With r²SCAN, we obtain for Cs2K2Cd4AsP3 [Cm] a lowest optical phonon at the zone centre (negative if imaginary) of 42.62 cm⁻¹.
With r2SCAN+SOC, we obtain for Hf3ZrBi2P2 [P3m1] a formation energy of -0.95 eV per atom.
With optB88-vdW, we obtain for WNb2C3 [Cm] a density of states within about 0.2 eV of the Fermi level of 0.643 states/eV per atom.
Calculations on ScCd2 [P6/mmm] (in the ScZn2 lattice) with HSE12s yield a density of states within about 0.2 eV of the Fermi level of 0.474 states/eV per atom and a mean Fermi velocity of 6.369 10⁵ m/s.
With SOGGA, we obtain for W2Ru3Ir3 [P-6m2] a density of states within about 0.2 eV of the Fermi level of 0.500 states/eV per atom.
Calculations on Ti3PtZn2 [P4mm] with PET-OMat-S (machine-learned potential) yield an elastic constant C44 of 83.66 GPa and a Poisson's ratio (Hill average) of 0.339.
Calculations on Be2SSe [P-4m2] (under 3 GPa pressure) with HSE (remark: without LO-TO splitting) yield a highest zone-center phonon of 663 cm⁻¹.
With GGA-PBEsol, we obtain for L21 MnCo2Sn (+3% (001) biaxial strain, out-of-plane dimension fixed) a lowest optical phonon at the zone centre (negative if imaginary) of 180.1 cm⁻¹.
With HSE06+BSE, we obtain for MgSO4 [I-4] (-1% axial strain in the [001] direction) a binding energy of the lowest direct exciton of 2.020 eV and a refractive index at 589 nm with excitons of 1.495. Experimentally, unstrained MgSO4 (phase not stated) has a refractive index of 1.58 (powder, filler pigment).
Calculations on ZnHfN2 [P3m1] with HSE yield a volume of 12.1 Å³ per atom.
Calculations on tetragonal BaO2 (-0.75% axial strain in the [001] direction) with HSE yield a theoretical smallest direct gap of 3.718 eV.
Calculations on MoGeSi [Imm2] (in the TiGeSi lattice) with PBEsol+DMFT yield a largest lasting moment of a d shell in the paramagnet of 0.118 μB, a largest instantaneous moment of a d shell of 1.723 μB and a mass enhancement of the quasiparticles of 1.093.
With GGA-PBEsol, we obtain for SrMg2La [P4/mmm] a lowest optical phonon at the zone centre (negative if imaginary) of 79.80 cm⁻¹, a resistivity from phonons at 300 K (in the basal plane) of 44.94 μΩ cm, a resistivity from phonons at 300 K (along c) of 87.47 μΩ cm, an electron-phonon coupling constant λ of 0.423 and an electrons' mean free path at 300 K of 4.352 nm.
With r2SCAN+SOC, we obtain for Li2ThSnSe4 [P2/m] a volume of 25.1 Å³ per atom.
With RPA@r2SCAN, we obtain for HfSiC2 [Pmc21] a formation energy of -0.21 eV per atom.
Calculations on In5P2As2Sb [Cm] (+0.8% axial strain in the [100] direction) with r²SCAN (remark: doubtful: the gap is so narrow that the bands may be crossed or inverted) yield a theoretical smallest direct gap of 0.116 eV.
Calculations on Pb4ZnS4Se [R3m] with r²SCAN yield a hole mass (harmonic mean over directions) of 0.781 m_e.
Calculations on InGa3P3Bi [R3m] with HSE yield a formation energy of -0.26 eV per atom.
With SCAN+rVV10, we obtain for Al3InS6 [Cm] ((001)-plane biaxial strain: +3%) a theoretical smallest direct gap of 3.027 eV.
With r²SCAN, we obtain for MnPtNi4 [Cmmm] (-0.75% axial strain in the [100] direction) a volume of 11.9 Å³ per atom.
With MACE-MPA-0 (machine-learned potential), we obtain for Pb2CuO4 [I4/mmm] a lowest optical phonon at the zone centre (negative if imaginary) of -72.96 cm⁻¹.
With optPBE-vdW, we obtain for Ga4Al4TeSe7 [P3m1] (+2% uniaxial strain along [11-20]) a volume of 27.1 Å³ per atom.
With HSE12, we obtain for BiSb3In4O12 [Pm] a hole mass (harmonic mean over directions) of 2.690 m_e and an energy of mixing from BiInO3 and SbInO3 in the Pnma structure of 3.538 meV/atom.
Calculations on InGaSSe [P3m1] (-0.75% biaxial strain in the (0001) plane) with r2SCAN+D3(BJ) yield an energy relative to the unstrained cell of 1.003 meV/atom and a mean in-plane stress, positive in tension of -0.802 GPa.
Calculations on VZn2Al [C2/m] with HSE yield a density of states within about 0.4 eV of the Fermi level of 0.231 states/eV per atom and a highest zone-centre vibration of the computed cell of 340.3 cm⁻¹.
Calculations on CrAu3 [Pm-3m] with rVV10 yield a density of states within about 0.2 eV of the Fermi level of 0.472 states/eV per atom, a mean Fermi velocity of 5.121 10⁵ m/s, a spin polarisation near the Fermi level of 3.46 %, a shear modulus (Hill average) of 22.79 GPa, a Young's modulus (Hill average) of 64.40 GPa and an elastic constant C11 of 143.6 GPa.
With SOGGA, we obtain for Ba2OsBiO6 [R-3] (-0.75% uniaxial strain along [1-100]) (remark: not the ground state) a largest spin moment on one atom of 1.980 μB.
With HSE, we obtain for CaSb2O6 [C2/m] a theoretical band gap of 3.80 eV. As measured, CaSb2O6 (layered structure, P-31m) has a band gap of 3.6 eV.
Calculations on Sc2InN3 [P-3m1] (-0.5% axial strain in the [0001] direction) with r²SCAN yield a mean transverse strain of 0.094 %.
With SevenNet-0 (machine-learned potential), we obtain for Na3LiSr2O4 [Cm] a shear modulus (Hill average) of 36.31 GPa, a Young's modulus (Hill average) of 89.63 GPa, a highest zone-centre vibration of the computed cell of 440.4 cm⁻¹, an energy of mixing from Na2SrO2 and Li2SrO2 in the P-3m1 structure of 16.48 meV/atom, a Poisson's ratio (Hill average) of 0.234 and a longitudinal speed of sound in a polycrystal of 5.501 km/s.
With AFQMC, we obtain for Sr2NF [R-3m] a cohesive energy of 4.272 eV/atom.
With GGA-PBEsol, we obtain for TiIrCoAl [F-43m] (at 12 GPa) a lowest optical phonon at the zone centre (negative if imaginary) of 205.6 cm⁻¹.